DFT results

Q: What does r²SCAN give for In<sub>3</sub>CuPb<sub>2</sub>S<sub>7</sub> in P-1, triclinic (without spin polarization)?
A: The volume is 22.1 Å³/atom.

Task: estimate the linear response in PBEsol result for PaTaC2 in R-3m.
Answer: electron-phonon coupling λ 0.25

Task: estimate the r²SCAN result for CsBO<sub>2</sub> (cesium metaborate) in Cmc2<sub>1</sub>, orthorhombic.
Answer: net magnetic moment 0.00 μB/atom

Task: estimate the r²SCAN result for Rh<sub>3</sub>Th in Pm-3m, cubic.
Answer: resistivity at 300 K of a square wire 8 nm wide in r2SCAN 19.1 μΩ cm

Q: What does r²SCAN give for Zn<sub>2</sub>Ni<sub>3</sub>Ca in Cmmm, orthorhombic?
A: The plasma energy in r2SCAN is 3.96 eV, the resistivity at 300 K of a square wire 8 nm wide in r2SCAN is 24.4 μΩ cm, the phonon-limited resistivity at 77 K by Ziman's formula in r2SCAN is 1.97 μΩ cm, the rise of the phonon-limited resistivity with temperature at 300 K in r2SCAN is 0.364 % per K, the Drude lifetime of the electrons at 300 K in r2SCAN is 24.0 fs and the ratio of the highest to the lowest resistivity by direction is 1.55.

Q: What does G₀W₀@r2SCAN (with r2SCAN's spin-orbit coupling added) give for demicheleite-(I) (bismuth sulfoiodide) in Pnma, orthorhombic?
A: The theoretical least direct gap by G0W0 with spin-orbit coupling is 1.92 eV and the theoretical excess of the least direct gap over the band gap by G0W0 with spin-orbit coupling is 0.03 eV.

Q: What does r²SCAN give for LaPbO<sub>2</sub>Cl in P2<sub>1</sub>/m, monoclinic?
A: The net magnetic moment is 0.00 μB/atom.

Experimentally, PbO2 (β, P42/mnm) has an optical gap of 1.7 eV.
Q: What does HSE06 give for scrutinyite (lead dioxide)?
A: The theoretical band gap is 0.30 eV.

Q: What does r²SCAN give for Co<sub>2</sub>KP<sub>2</sub> in I4/mmm, tetragonal (wavelength: 633, thickness: 10)?
A: The least plasma energy over polarisations is 1.01 eV, the reflectance at 633 nm is 48 %, the plasmonic quality −ε1/ε2 at 633 nm is 0.00, the lightness L* is 74, the redness a* is -3 and the yellowness b* is 17.

Task: estimate the phonons alone in PBEsol, at 300 K result for Os<sub>2</sub>CaSi<sub>2</sub> in I4/mmm, tetragonal.
Answer: mean free path of electrons at 300 K 8.3 nm

Q: What does PBEsol, Reuss's bound at 300 K give for Ce4PdTl12 in Im-3m?
A: The Reuss bulk modulus at 300 K by PBEsol is 54.5 GPa.

Task: estimate the DD-r2SCANH with spin-orbit coupling result for Sc<sub>2</sub>CdSe<sub>4</sub> in Fd-3m, cubic.
Answer: theoretical band gap 1.47 eV

Task: estimate the HSE06 result for PbHSeBr in C2/m, monoclinic.
Answer: theoretical band gap 2.34 eV

Task: estimate the r2SCAN+rVV10 result for LaTeCl in P4/nmm, tetragonal (remark: without LO-TO splitting).
Answer: highest zone-center phonon frequency 241 cm-1

Task: estimate the PBEsol result for BaRh2 in Fd-3m.
Answer: density 9.75 g/cm³ and states at Fermi level 1.65 per eV per atom

Task: estimate the a calculation of effective masses (r2SCAN on HSE06's structure, without spin-orbit coupling) result for SbBO<sub>4</sub> in I-4, tetragonal.
Answer: hole mass in the lightest direction 4.66 mₑ, hole mass in the heaviest direction 6.24 mₑ, holes' distance to the next band at their edge 0.32 eV, least vertical distance from the electrons' band to the next, near its edge, in r2SCAN 4.24 eV and holes' least distance to the next band, among the states near their edge 0.00 eV

Task: estimate the r²SCAN result for TcTi<sub>2</sub>B<sub>2</sub> in P4/mbm, tetragonal.
Answer: phonon-limited resistivity at 300 K along the best direction 5.75 μΩ cm, ratio of the highest to the lowest resistivity by direction 3.63, phonon-limited resistivity at 77 K by Ziman's formula in r2SCAN 0.51 μΩ cm, rise of the phonon-limited resistivity with temperature at 300 K in r2SCAN 0.466 % per K, Drude lifetime of the electrons at 300 K in r2SCAN 28.3 fs and plasma energy in r2SCAN 3.94 eV

Q: What does PBEsol, quasi-harmonic to first order give for RhSmSi<sub>3</sub> in I4mm, tetragonal?
A: The mean linear thermal expansion from 300 to 1000 K by PBEsol is 9.7 10⁻⁶/K, the mean linear thermal expansion at 300 K by PBEsol is 9.0 10⁻⁶/K, the mean Grüneisen parameter at 300 K by PBEsol is 1.59 and the thermal pressure coefficient at 300 K by PBEsol is 3.49 MPa/K.

Q: What does HSE06 give for Zn(HCO<sub>2</sub>)<sub>2</sub> in Imm2, orthorhombic?
A: The theoretical least direct gap is 5.27 eV.

Q: What does r²SCAN give for Ga<sub>2</sub>InY in P4/mmm, tetragonal?
A: The formation energy is -0.51 eV/atom.

Q: What does r²SCAN give for Heusler Ni<sub>2</sub>LiGe?
A: The plasma energy in r2SCAN is 6.51 eV, the resistivity at 300 K of a square wire 8 nm wide in r2SCAN is 20.5 μΩ cm, the phonon-limited resistivity at 77 K by Ziman's formula in r2SCAN is 1.63 μΩ cm, the rise of the phonon-limited resistivity with temperature at 300 K in r2SCAN is 0.36 % per K, the Drude lifetime of the electrons at 300 K is 11.9 fs and the ratio of the highest to the lowest resistivity by direction in r2SCAN is 1.

Task: estimate the r²SCAN result for InAu<sub>2</sub>TlS<sub>4</sub> in P2/m, monoclinic.
Answer: volume 24.9 Å³/atom

Q: What does r2SCAN, from the Fermi surface give for Bi<sub>4</sub>Pb<sub>2</sub>Rh<sub>6</sub>Cs<sub>3</sub> in I4/mmm, tetragonal?
A: The mean plasma frequency is 2.77 eV.

Task: estimate the r2SCAN+rVV10 result for Hf3Cl10 in P-1.
Answer: density 4.13 g/cm³, energy above competing phases 30 meV/atom and cohesive energy 4.63 eV/atom

Task: estimate the r2SCAN+rVV10 result for BiLu<sub>2</sub>CaPo<sub>2</sub> in P-3m1, trigonal.
Answer: density 9.14 g/cm³, energy above competing phases 16 meV/atom, cohesive energy 4.31 eV/atom and states at Fermi level 0.26 per eV per atom

Task: estimate the r2SCAN+rVV10 result for Ti<sub>2</sub>CN in R-3m, rhombohedral.
Answer: formation energy -1.56 eV/atom

Task: estimate the PBE result for ScRbBrCl<sub>2</sub> in Cmcm, orthorhombic.
Answer: volume 30.3 Å³/atom

Q: What does r2SCAN+rVV10 give for SrAl2S4 in I422?
A: The highest vibration at Γ, without the longitudinal shift is 520 cm⁻¹, the strongest Raman line between 120 and 400 cm⁻¹ is 373 cm⁻¹, the scattering efficiency of the strongest Raman line between 120 and 400 cm⁻¹ is 516.4 10⁻⁹ per cm and steradian, the scattering efficiency of all the Raman lines between 120 and 400 cm⁻¹, longitudinal ones aside is 821.5 10⁻⁹ per cm and steradian and the share of the strongest Raman line between 120 and 400 cm⁻¹ in the spectrum's area is 59 %.

Q: What does r²SCAN give for Pd<sub>2</sub>PaGe<sub>2</sub> in I4/mmm, tetragonal?
A: The net magnetic moment is 0.00 μB/atom.

Task: estimate the r2SCAN+rVV10 result for RbHTe in P4/nmm, tetragonal.
Answer: net magnetic moment 0.00 μB/atom

Task: estimate the r²SCAN result for Re3Os in P63/mmc.
Answer: net magnetic moment 0.00 μB/atom

Q: What does LDA give for CaCu in Pm-3m?
A: The net magnetic moment is 0.00 μB/atom.